{"compound": "cubic gallium arsenide", "space_group": "F-43m, cubic", "system": "Si on the As sublattice at the Ga-terminated core of the Frank partial dislocation of vacancy character, b = 1/3⟨111⟩, line direction ⟨110⟩, stacking fault on (111), lowest-energy core structure found, one defect per 16.0 Å of dislocation line", "method": "HSE06 on r2SCAN geometries", "remark": "not checked against measurements", "equilibrium charge state q at the dislocation core for E_F = E_VBM + E_g/2 [e]": -1, "most stable charge state in the bulk with the Fermi level at mid-gap [e]": -1}
{"compound": "single La atom inserted into an amorphous SiCN:H network with 21 at.% H", "system": "Fermi energy at midgap", "method": "DD-PBE0 on r2SCAN geometries", "remark": "not checked against measurements; the glass is a bond-switching model; the guest binds to a flaw of the glass in some cells", "energetically favored charge state [e]": 1}
{"compound": "interstitial Sb in amorphous SiBCN containing 8% H", "system": "Fermi energy at midgap", "method": "PBEsol on r2SCAN geometries", "remark": "not checked against measurements; the glass is a bond-switching model; the guest binds to a flaw of the glass in some cells; an electronic state is unsure", "energetically favored charge state [e]": 0.00}
{"compound": "AlN", "space_group": "P63mc", "system": "interstitial O at the threading mixed (a+c) dislocation, Burgers vector 1/3⟨11-23⟩, line along [0001], glide plane (1-100), lowest core structure found, one defect per 10.0 Å of line", "method": "HSE06 on r2SCAN geometries", "remark": "not checked against measurements", "equilibrium charge state q at the dislocation core for E_F = E_VBM + E_g/2 [e]": 0.00, "most stable charge state in the bulk with the Fermi level at mid-gap [e]": 0.00, "ε(+1/0) − E_VBM,bulk at the core [eV]": 1.64, "ε(0/-2) − E_VBM,bulk at the core [eV]": 3.08, "(+3/+2) transition level above the bulk valence band maximum for the defect in bulk material [eV]": 0.32, "(+2/0) transition level above the bulk valence band maximum for the defect in bulk material [eV]": 1.78}
{"compound": "single Ag atom inserted into an amorphous SiCN:H network with 21 at.% H", "system": "Fermi energy at midgap", "method": "PBEsol on r2SCAN geometries", "remark": "not checked against measurements; the glass is a bond-switching model; no lower charge was tried; the guest binds to a flaw of the glass in some cells", "energetically favored charge state [e]": -1}
{"compound": "an extra Sn atom in hydrogenated amorphous silicon carbonitride (SiCN:H) with 21% H", "system": "Fermi level at mid-gap", "method": "DD-PBE0 on r2SCAN geometries", "remark": "not checked against measurements; the glass is a bond-switching model; no lower charge was tried; the guest binds to a flaw of the glass in some cells", "energetically favored charge state [e]": 0.00}
{"compound": "cubic zinc telluride", "space_group": "F-43m, cubic", "system": "Te-site S at the 30° Zn-core Shockley partial, Burgers vector 1/6⟨112⟩, line along ⟨110⟩, glide plane (111), core structure: glide set, unreconstructed, one defect per 17.3 Å of line", "method": "HSE06 on r2SCAN geometries", "remark": "not checked against measurements", "equilibrium charge state q at the dislocation core for E_F = E_VBM + E_g/2 [e]": 0.00, "most stable charge state in the bulk with the Fermi level at mid-gap [e]": 0.00}
{"compound": "an extra Ag atom in fluorosilicate glass (SiOF) with 7% F", "system": "Fermi level at mid-gap", "method": "DD-PBE0 on r2SCAN geometries", "remark": "not checked against measurements; the glass is a bond-switching model", "energetically favored charge state [e]": 1}
{"compound": "interstitial Sr atom in organosilicate glass (SiCOH) with one methyl per three Si atoms", "system": "Fermi energy at midgap", "method": "r2SCAN", "remark": "not checked against measurements; the glass is a bond-switching model", "energetically favored charge state [e]": 2}
{"compound": "Ni_i in amorphous Ta3N5", "system": "Fermi energy at midgap", "method": "PBEsol on r2SCAN geometries", "remark": "not checked against measurements; a learned potential made the glass; an electronic state is unsure; this method may prefer other sites", "energetically favored charge state [e]": 2}
{"compound": "an extra Ir atom in amorphous Sc2O3", "system": "Fermi level at mid-gap", "method": "PBEsol on r2SCAN geometries", "remark": "not checked against measurements; a learned potential made the glass", "energetically favored charge state [e]": 1}
{"compound": "an extra La atom in amorphous MgSiO3", "system": "Fermi level at mid-gap", "method": "r2SCAN+rVV10 on r2SCAN geometries", "remark": "not checked against measurements; a learned potential made the glass", "energetically favored charge state [e]": 3}